Simulation summary

Within r²SCAN, Ca3SbN (space group Pm-3m) (remark: without LO-TO splitting) is found to have a highest optical phonon frequency at Γ of 322 cm-1. Rb2SrH2F2 (space group I4/mmm) was studied in r2SCAN+rVV10, where its calculated Eg (direct) equals 4.24 eV. Within r²SCAN, LaSrNaBr6 (space group P3) is found to have an average volume per atom of 29.4 Å³/atom. Within r²SCAN, Mg3TeO6 (space group R-3) is found to have a crystallographic density Dx of 4.47 g cm⁻³ and an energy of cohesion of 4.78 eV per atom. When it is measured, the density is 4.47 g/cm³ (rhombohedral Mg3TeO6 type, X-ray density). Within r²SCAN, SnMgLa2O6 (space group R-3) is found to have a conduction-band effective mass of 1.75 m0. Zn3NaRb2P3 (space group P-62m) was studied in r²SCAN, where its electronic dielectric constant equals 7.12, its wavenumber of the softest optical phonon equals 31 cm-1, its highest Γ-point phonon frequency including LO–TO splitting equals 377 cm-1 and its frequency of Na vibrating in phase with its periodic images equals 91 cm-1. LaBiO2Br2 (space group P21/m) was studied in r2SCAN+D4, where its magnetic moment per atom equals 0.00 μB per atom. Within r²SCAN, gamma-Ge3N4 (space group Fd-3m) is found to have a conduction-band effective mass of 0.42 m0. alpha-palladium dichloride (temperature: 600, doping: 21) was studied in r²SCAN, where its m*_cond (n-type, n = 10²¹ cm⁻³, T = 600 K) equals 1.86 m0, its complexity factor Nv*K* for n-type doping of 10²¹ carriers/cm³ at 600 K equals 6.2, its peak thermoelectric power factor (PF) for electrons along the most favorable axis at 600 K with a constant relaxation time of 10 fs equals 222.2 μW/(cm K²), its conductivity effective mass m*c at 600 K for a hole concentration of 10²¹ cm⁻³ equals 1.91 m0, its Fermi surface complexity factor at a hole concentration of 10²¹ cm⁻³ and 600 K equals 0.9 and its (S²σ)_max for hole doping along the highest-PF axis (CRTA, τ = 10 fs, T = 600 K) equals 19.9 μW/(cm K²). Within r2SCAN with spin-orbit coupling, ZrRaO3 (space group Pm-3m) is found to have a Rashba coupling strength αR at the bottom of the conduction band in r2SCAN of 0.00 eV Å and a r2SCAN VBM valley splitting of 0.000 meV. BiPbAu (space group F-43m) was studied in anisotropic Eliashberg theory in PBEsol, where its anisotropic Eliashberg Tc equals 0.4 K. PtY2CaAs3 (space group P6_3/mmc) was studied in r²SCAN, where its magnetic moment per atom equals 0.00 μB per atom. KNa3(SO4)2 (space group P-3) was studied in r²SCAN, where its electronic dielectric constant equals 2.25, its wavenumber of the softest optical phonon equals 74 cm-1, its highest Γ-point phonon frequency including LO–TO splitting equals 1253 cm-1 and its 1/ε∞ − 1/ε_0 equals 0.282. SnNaN (space group P6_3mc) was studied in r²SCAN, where its mh* along the heaviest direction equals 3.29 m0, its vertical energy spacing from the valence band edge to the next band below equals 1.07 eV, its minimum energy separation to the next conduction band for states near the CBM equals 1.33 eV, its minimum energy spacing between the highest and second-highest valence bands near the band edge equals 0.39 eV and its average in-plane electron effective mass (r2SCAN) equals 0.23 m0. Within r²SCAN, AgMoO6As (space group P2_12_12_1) is found to have a magnetic moment per atom of 0.00 μB per atom. Ir3Hf3Ge2Si (space group P-62m) was studied in a learned potential, harmonic, on a structure that the potential relaxed and DFT didn't, where its lowest Γ-point optical phonon frequency from a machine-learned potential (negative if imaginary) equals 35 cm-1, its highest Γ-point phonon frequency without LO-TO splitting (machine-learning potential) equals 374 cm-1, its lowest cell-doubling zone-boundary phonon frequency (MLIP, imaginary modes shown as negative) equals 26 cm-1, its largest imaginary phonon frequency from a machine-learning potential (given as negative, 0 if none) equals 0 cm-1, its MLIP maximum phonon frequency equals 393 cm-1 and its average phonon frequency from a machine-learning interatomic potential equals 169 cm-1. 2H-NbLiS2 (space group P6_3/mmc) was studied in an independent-particle absorption spectrum (r2SCAN+rVV10, shifted to HSE06's gap) (remark: by direct transitions alone, 0.85 eV above the indirect gap), where its threshold energy hν for an absorption coefficient of 1 per micron equals 1.99 eV. Within HSE06, TlTaBr8 (space group P-1) is found to have a calculated Eg (direct) of 2.60 eV and a calculated band gap including spin-orbit coupling of 2.40 eV. Within r²SCAN, Zn2Pt4Si (space group P4/mmm) is found to have a formation energy per atom of -0.65 eV per atom. Within a calculation of masses (PBEsol's bands fitted to HSE06's, with spin-orbit coupling), ZnGeSe2 (space group P3m1) is found to have a HSE06 Fermi surface complexity factor for electrons of 3.1, an n-type DOS effective mass md* at the HSE06 level of 0.61 m0, a minimum eigenvalue of the electron effective mass tensor at the HSE06 level of 0.19 m0, a largest principal electron effective mass (HSE06) of 7.26 m0, a smallest HSE06-calculated vertical energy difference between the electron band and the next band near the CB edge of 1.25 eV and an assured HSE06 conduction-band complexity factor of 3.1. Within r2SCAN+rVV10, TlI (space group Fm-3m) is found to have a magnetic moment per atom of 0.00 μB per atom. CdLi2S2 (space group P-3m1) was studied in r²SCAN, where its average volume per atom equals 17.3 Å³/atom. MoLi4B4 (space group P-3m1) was studied in r²SCAN, where its formation energy per atom equals -0.25 eV per atom. Within r2SCAN+rVV10, SrGeS2 (space group P2_1/c) is found to have a pressure dependence of the mean index of refraction d⟨n⟩/dP of 36.40 10⁻³ per GPa, a maximum stress-optic constant C of 79.44 per TPa, a max. AOFM for longitudinal acoustic waves of 82.4 10⁻¹⁵ s³/kg and a largest Brillouin scattering figure of merit n⁷p²/ρv of 2476 10⁻⁹ m² s/kg.